## NaTl₂Rh₃O₈ [R3m]
r²SCAN results
interband ε2 (3 eV): 5.9
interband ε2 (5 eV): 4.4

## LaRh₃Ge₂ [Imma]
r²SCAN results
interband ε2 (0.5 eV): 55
interband ε2 (0.75 eV): 45
interband ε2 (1 eV): 31
interband ε2 (1.25 eV): 31
interband ε2 (1.5 eV): 30
interband ε2 (2 eV): 21

## vanadyl arsenate (VO(AsO₄)) [Pnma]
r²SCAN results
density: 3.77 g/cm³

## zirconium phosphite (Zr(HPO₃)₂) [P3̄]
r2SCAN+rVV10 results
nearest neighbours (H–P): 1.39 Å
nearest neighbours (P–O): 1.52 Å
nearest neighbours (Zr–O): 2.07 Å

## ZrMnIr₂ [P4/mmm]
r²SCAN results
plasma frequency: 4.38 eV
rms Fermi velocity: 6.28 ×10⁵ m/s
resistivity times mean free path: 16.9 ×10⁻¹⁶ Ω m²
lowest plasma frequency: 4.07 eV
highest plasma frequency: 4.94 eV
resistivity times mean free path along best axis: 13.1 ×10⁻¹⁶ Ω m²

## PtIn6Si2O9 [Fm-3m]
r2SCAN + spin-orbit coupling results
r2SCAN gap with the coupling: 2.16 eV

## C9H4N3OSTl [P21/c]
r2SCAN+rVV10 results
electrons per atom (filled shells, S 3p): 3.8
band centre from the valence band top (filled shells, S 3p): -3.85 eV

## Na4La3AcSe8 [R-3m]
r2SCAN+rVV10 results
volume: 28.5 Å³ per atom

## BaFeSi₃ [I4mm]
r²SCAN results
reflectance (450 nm): 50 %
reflectance (550 nm): 45 %
reflectance (633 nm): 47 %
reflectance (650 nm): 48 %

## Ag₅Bi₂O₆ [P3̄1m]
r²SCAN results
states at the Fermi level: 0.32 per eV per atom

## AgAuBr₂F₃ [P1̄]
r²SCAN results
net moment: 0.00 μB per atom

## ScTiCu₄ZnGa [P4/mmm]
r²SCAN results
field gradient Vzz (Zn): -0.73 ×10²¹ V/m²
field gradient's asymmetry (Zn): 0.00
quadrupole coupling size (Zn): 2.17 MHz
highest NQR line (Zn): 0.650 MHz
field gradient Vzz (Ga): 0.85 ×10²¹ V/m²
field gradient's asymmetry (Ga): 0.00

## Ho₂HfS₅ [Pnma]
r²SCAN results
electrons per atom (filled shells, Ho 5d): 1.8
electrons per atom (filled shells, Hf 5d): 2.6
electrons per atom (filled shells, S 3p): 4.7
band centre from the valence band top (filled shells, S 3p): -2.61 eV

## Sc₅GeO₅ [C2/m]
r²SCAN results
plasma frequency: 2.53 eV
rms Fermi velocity: 4.17 ×10⁵ m/s
resistivity times mean free path: 33.6 ×10⁻¹⁶ Ω m²
lowest plasma frequency: 1.55 eV
highest plasma frequency: 3.68 eV
resistivity times mean free path along best axis: 16.9 ×10⁻¹⁶ Ω m²

## YScAu₆ [C2/m]
r²SCAN results
colour CIELAB (L*): 76
colour CIELAB (a*): 0.00
colour CIELAB (b*): 11
colour CIELAB (C*): 11

## K₂Mn(SO₄)F₃ [Pbcn]
r2SCAN+U results
largest spin moment within a sphere: 3.26 μB
mean spin splitting in the top 1 eV of filled states: 0.000 eV
mean spin splitting in the bottom 1 eV of empty states: 0.004 eV
best other order less best altermagnet: 0.0 meV per magnetic atom